Computed values

Zr₅ScN₆ (C2/m), tin at the zirconium position (Sn_Zr) (site 3 of 3), 1/15 substitution by DFT-r2SCAN -> density of states within about 0.4 eV of the Fermi level 0.286 states/eV per atom
In3Te (R-3m), neutral H interstitial, 28-atom cell by DFT (LDA) -> density of states within about 0.4 eV of the Fermi level 0.390 states/eV per atom
Pt4SSe4Te3 (P1), Bi substituting for Se (site 4 of 4), 1 in 8 by DFT-HSE06 (remark: doubtful: the average over energy may be far from the value at the Fermi level itself, and can even change the other way) -> density of states within about 0.4 eV of the Fermi level 0.193 states/eV per atom
vanadium diselenide, two-dimensional crystal by DFT-HSE06 -> calculated widest gap near the Fermi level 1.148 eV, calculated gap between filled and empty levels 1.148 eV, largest spin moment on one atom 1.214 μB
PdRuO₄, (010) slab, ~10 Å thick ({110} of the parent tetragonal lattice) by rMS-RPBEl -> work function 6.17 eV
Rh₃TiZr₂ (Immm) by DFT-HSE06 -> calculated band gap 0.00 eV
FeNb₂ (I4/mmm), neutral vacant iron site (Va_Fe), calculated in a cell of 27 atoms by PBEsol+DMFT -> largest lasting moment of a d shell in the paramagnet 0.758 μB, largest instantaneous moment of a d shell 1.896 μB
GaPd₂Ti₂Sb (110) (I-42d), 4.3 Å thick film by N12 -> work function 3.78 eV
LaRhPdGa2 (P4/nmm), neutral Rh vacancy, 30-atom cell, from the pure elements by mBEEF (remark: doubtful: it includes the strain energy of another functional's geometry) -> formation energy 1.96 eV
K2TeS3 (P21/c), Sb substituting for Te, 1 in 4 by DFT-PBEsol -> substitution energy 0.18 eV
Nb2WMo (P4/mmm) by DFT-HSE06 -> density of states within about 0.4 eV of the Fermi level 0.590 states/eV per atom
Y₃MgN (Pm-3m), neutral yttrium interstitial (Yᵢ), calculated in a cell of 40 atoms by DFT-HSE06 -> density of states within about 0.4 eV of the Fermi level 0.521 states/eV per atom